{"compound": "IrMn", "space_group": "No. 123", "method": "PBEsol+DMFT", "largest local d moment surviving at long times in the paramagnet [μB]": 1.773, "largest unscreened (instantaneous) d-shell local moment [μB]": 2.631, "mass enhancement m*/m": 3.461}
{"compound": "TaWMo₂Co₁₂", "space_group": "No. 187", "method": "PBEsol+DMFT", "largest local d moment surviving at long times in the paramagnet [μB]": 0.251, "largest unscreened (instantaneous) d-shell local moment [μB]": 1.772, "mass enhancement m*/m": 1.540}
{"compound": "ZrNb₂MoC₄", "space_group": "No. 166", "method": "PBEsol+DMFT", "largest local d moment surviving at long times in the paramagnet [μB]": 0.113, "largest unscreened (instantaneous) d-shell local moment [μB]": 1.743, "mass enhancement m*/m": 1.069}
{"compound": "Zr₃Pd₂Ni₂P₄", "space_group": "No. 6", "method": "PBEsol+DMFT", "largest local d moment surviving at long times in the paramagnet [μB]": 0.037, "largest unscreened (instantaneous) d-shell local moment [μB]": 0.997, "mass enhancement m*/m": 1.075}
{"compound": "FePd4Zn", "space_group": "P4/mmm", "system": "+1.2% shear strain between [110] and [001]", "method": "PBEsol+DMFT", "remark": "not the ground state", "largest local d moment surviving at long times in the paramagnet [μB]": 2.864, "largest unscreened (instantaneous) d-shell local moment [μB]": 2.995}
{"compound": "Cd₄Cu₂S₅O", "space_group": "No. 12", "system": "at a pressure of 5 GPa", "method": "PBEsol+DMFT", "largest local d moment surviving at long times in the paramagnet [μB]": 0.023, "largest unscreened (instantaneous) d-shell local moment [μB]": 0.547, "mass enhancement m*/m": 1.030}
{"compound": "Sc₂Co₃Ir₃B₄", "space_group": "No. 191", "system": "+1.12% [1-100]/[0001] shear strain", "method": "PBEsol+DMFT", "largest local d moment surviving at long times in the paramagnet [μB]": 0.274, "largest unscreened (instantaneous) d-shell local moment [μB]": 1.427, "mass enhancement m*/m": 1.320}
{"compound": "Fe₁₃Ge₃", "space_group": "No. 221", "system": "+1.5% uniaxial deformation along [111]", "method": "PBEsol+DMFT", "largest local d moment surviving at long times in the paramagnet [μB]": 2.312, "largest unscreened (instantaneous) d-shell local moment [μB]": 2.572}
{"compound": "TiSnTaSe₆", "space_group": "No. 156", "method": "PBEsol+DMFT", "largest local d moment surviving at long times in the paramagnet [μB]": 0.054, "largest unscreened (instantaneous) d-shell local moment [μB]": 1.454, "mass enhancement m*/m": 1.035}
{"compound": "Ba₂Pd₃O₅", "space_group": "No. 65", "method": "PBEsol+DMFT", "largest local d moment surviving at long times in the paramagnet [μB]": 0.031, "largest unscreened (instantaneous) d-shell local moment [μB]": 0.803}
{"compound": "NiNa2Mn2O6", "space_group": "R3", "method": "PBEsol+DMFT", "largest local d moment surviving at long times in the paramagnet [μB]": 2.950, "largest unscreened (instantaneous) d-shell local moment [μB]": 3.127}
{"compound": "FePt₂Ga", "space_group": "No. 123", "method": "PBEsol+DMFT", "largest local d moment surviving at long times in the paramagnet [μB]": 2.643, "largest unscreened (instantaneous) d-shell local moment [μB]": 2.812}
{"compound": "HfMnRhIr", "space_group": "P-42m", "method": "PBEsol+DMFT", "largest local d moment surviving at long times in the paramagnet [μB]": 3.948, "largest unscreened (instantaneous) d-shell local moment [μB]": 4.053}
{"compound": "D019 Ti₃In", "space_group": "No. 194", "method": "PBEsol+DMFT", "largest local d moment surviving at long times in the paramagnet [μB]": 0.240, "largest unscreened (instantaneous) d-shell local moment [μB]": 1.693, "mass enhancement m*/m": 1.310}
{"compound": "La₂FeRu₂Ni", "space_group": "No. 12", "method": "PBEsol+DMFT", "largest local d moment surviving at long times in the paramagnet [μB]": 2.338, "largest unscreened (instantaneous) d-shell local moment [μB]": 2.655}
{"compound": "Ba₃FeSn₂O₉", "space_group": "No. 164", "system": "at a pressure of 5 GPa", "method": "PBEsol+DMFT", "largest local d moment surviving at long times in the paramagnet [μB]": 3.886, "largest unscreened (instantaneous) d-shell local moment [μB]": 4.029}